## the reaction Ru(chd)(CO)3* → Ru(cyclo[CH2CHCHCHCHCH])(CO)3* + H* on Ru(0001), chd: 1,3-cyclohexadiene
r2SCAN+rVV10//rev-vdW-DF2 results
remark: this method puts whole depositions too far uphill
reaction energy (each species adsorbed separately): -0.39 eV